First-principles data

With r2SCAN+rVV10, we obtain for K2Sc2SnS6 (space group C2/m) a hole effective mass along the b axis of 0.64 m_0, a mh* along a of 0.95 m_0 and an out-of-plane hole effective mass (⊥ ab) of 31 m_0.

Calculations on La2Ni2Cu3 (space group C2/m) with DFT (r2SCAN) yield a formation energy per atom of -0.19 eV atom⁻¹.

With DFT (r2SCAN), we obtain for AgIn5Sn (space group C2/c) a D(EF) with spin-orbit interaction of 0.40 per eV per atom.

Calculations on Mg2TeSe (space group I-42d) with GW (G0W0@r2SCAN) yield a theoretical Eg (direct) of 4.10 eV, a quasiparticle residue at the top of the valence band of 0.79, a QP renormalization factor Z_CBM of 0.82, a theoretical electronic band gap Eg with SOC included of 3.94 eV and a theoretical minimum vertical band gap in the presence of SOC of 3.94 eV.

With DFT (r2SCAN), we obtain for Ta6PdAu (space group Pm-3) an interband part of Im ε(ω) at a photon energy of 0.5 eV of 79, an interband part of Im ε(ω) at a photon energy of 0.75 eV of 63, an interband part of Im ε(ω) at a photon energy of 1 eV of 66, an interband part of Im ε(ω) at a photon energy of 1.25 eV of 46, an interband part of Im ε(ω) at a photon energy of 1.5 eV of 38 and an interband part of Im ε(ω) at a photon energy of 2 eV of 30.

Calculations on Pb7SBr12 (space group R-3) with r2SCAN+rVV10 yield an avg. Bader charge (Pb) of 1.17 e, an avg. Bader charge (S) of -1.08 e and an avg. Bader charge (Br) of -0.59 e.

With r2SCAN+rVV10, we obtain for La6SbP3S2 (space group C2/m) a spectral extent of optical hyperbolicity of 0.00 eV and a mean ε2 over 800–2500 nm (interband only, no Drude term) of 1.7.

Calculations on Y2RhAl8 (space group P4/mmm) with DFT (r2SCAN) yield a Drude plasma frequency of 4.69 eV, a vF,rms of 7.34 ×10⁵ m/s, a bulk resistivity × electron mean free path of 17.7 ×10⁻¹⁶ Ω m², a lowest plasma frequency ωp of 3.25 eV, a largest principal plasma frequency of 5.26 eV and a ρ0λ along the best axis of 14.4 ×10⁻¹⁶ Ω m².

Calculations on Ba20RhRu11O48 (space group Pm) with DFT (r2SCAN) yield a formation energy per atom of -2.22 eV atom⁻¹.

Calculations on Ca2CuCoN2 (space group Pmmm) with r2SCAN shifted to the HSE06 gap yield an a-axis refractive index at 589 nm of 3.77, a real part of the refractive index for E ∥ b at 589 nm of 2.25 and a refractive index at 589 nm for light polarized along c of 2.78.

With DFT (r2SCAN), we obtain for Sc3MoAl8 (space group R3m) an unscreened Drude ħω_p of 1.87 eV, a smallest principal Drude plasma energy ħω_p of 1.11 eV, a first (lowest) plasmon energy of 15.96 eV, a solar absorptance at zero transmittance of 41 %, a luminous transmittance T_lum for a 10 nm thin film of 17 % and a spectral extent of optical hyperbolicity of 0.00 eV.

With r2SCAN shifted to the HSE06 gap, we obtain for CuInZrS3 (space group P2_1/m) a refractive index n (λ → ∞) of 2.96, an optical permittivity ε_opt of 8.78, a n(589 nm) of 3.41, an optical birefringence (λ → ∞) of 0.155, an optical birefringence at 589 nm of 0.393 and a threshold energy for direct absorption of 1 per micrometer of 1.65 eV.